Calculated properties

Q: What does DFT-PBE give for MgZnO2 in Cm (P3m1 order)?
A: The energy relative to the Pm order is -1.464 meV/atom.

Task: estimate the DFT (r2SCAN) result for ordered MgS0.25Se0.75 in No. 8 (Cm site ordering, fraction of unlike pairs = 42%) (remark: doubtful: it includes the strain energy of another functional's geometry).
Answer: energy relative to the Pm order 0.931 meV/atom

Q: What does DFT-PBE give for TaNbO5 in No. 1 (P1 site ordering, fraction of unlike pairs = 33%) (remark: doubtful: the cells may differ in a second way, such as a distortion that only some of them made, so their differences needn't come from the stated change)?
A: The energy relative to the Pm order is -8.806 meV/atom.

Q: What does r2SCAN+rVV10 give for ordered SnS0.25Se0.75 in No. 9 (remark: doubtful: the k-mesh, or the interpolation on it, may be too coarse)?
A: The energy relative to the Pm order is -0.261 meV/atom.

Task: estimate the PET-OMat-S (machine-learned potential) result for InBPAs in No. 17.
Answer: energy relative to the Pm order -4.024 meV/atom

Task: estimate the Stillinger-Weber (force field) result for ordered CdS0.5Se0.5 in No. 26 (Pmc21 site ordering, fraction of unlike pairs = 67%).
Answer: energy relative to the Pm order -1.216 meV/atom

Task: estimate the DFT (LDA) result for ordered In0.5Al0.5Sb0.25P0.25As0.5 in No. 1 (P1 site ordering, fraction of unlike pairs = 67%) (remark: doubtful: it includes the strain energy of another functional's geometry).
Answer: energy relative to the Pm order -2.161 meV/atom

Task: estimate the optB88-vdW result for Ta2NbCN2 in Cm (Cm order with 44% unlike pairs) (remark: doubtful: it includes the strain energy of another functional's geometry).
Answer: energy relative to the Pm order -5.270 meV/atom

Q: What does DFT (LDA) give for ordered Al0.5Ga0.5As in No. 31?
A: The energy relative to the Pm order is -0.002 meV/atom.

Task: estimate the AM05 result for ordered Ga0.75Al0.25Sb in No. 8 (Cm site ordering, fraction of unlike pairs = 46%) (remark: doubtful: it includes the strain energy of another functional's geometry).
Answer: energy relative to the Pm order 0.190 meV/atom

Q: What does r2SCAN+rVV10 give for ordered Sn0.25Ge0.75Se in No. 9 (remark: doubtful: it includes the strain energy of another functional's geometry)?
A: The energy relative to the Pm order is -3.595 meV/atom.

Q: What does DFT-PBE give for TaSbO5 in No. 1 (P1 site ordering, fraction of unlike pairs = 33%) (remark: doubtful: it includes the strain energy of another functional's geometry)?
A: The energy relative to the Pm order is -15.69 meV/atom.

Q: What does DFT (r2SCAN) give for ordered PbS0.375Se0.625 in No. 25?
A: The energy relative to the Pm order is -0.844 meV/atom.

Q: What does DFT (LDA) give for ordered Mg0.25Cd0.75Te in No. 8 (Cm site ordering, fraction of unlike pairs = 46%) (remark: doubtful: it includes the strain energy of another functional's geometry)?
A: The energy relative to the Pm order is 0.093 meV/atom.

Task: estimate the DFT (LDA) result for ordered Sn0.25Ge0.75C in No. 12 (remark: doubtful: it includes the strain energy of another functional's geometry).
Answer: energy relative to the Pm order -9.760 meV/atom

Q: What does rev-vdW-DF2 give for ordered InSe0.5S0.5 in No. 38?
A: The energy relative to the Pm order is 3.035 meV/atom.

Task: estimate the SevenNet-0+D3(BJ) (machine-learned potential) result for ordered Ga0.5Al0.5N in No. 8.
Answer: energy relative to the Pm order -5.528 meV/atom